Tl4SiS4 (Cc, monoclinic)
functional: HSEsol
calculated direct band gap: 2.74 eV
ρ: 6.59 g cm⁻³
signed distance to the hull of all other phases (positive above): -24 meV atom⁻¹
experiment: Tl4SiS4 (monoclinic): density = 6.59 g/cm³ (calculated from lattice parameters, X-ray)